Fe5Ni6Ga (No. 12) was studied in GGA-PBEsol, where its ΔH_f equals -0.11 eV/atom.

PbBiAsS5 (No. 2) was studied in r²SCAN, where its m_h* (harmonic average over directions) equals 1.077 m0, its G_VRH equals 15.41 GPa, its polycrystalline Young's modulus (Hill) equals 36.55 GPa, its Hill-averaged Poisson ratio equals 0.186 and its longitudinal sound speed in the polycrystalline material equals 2.774 km s⁻¹.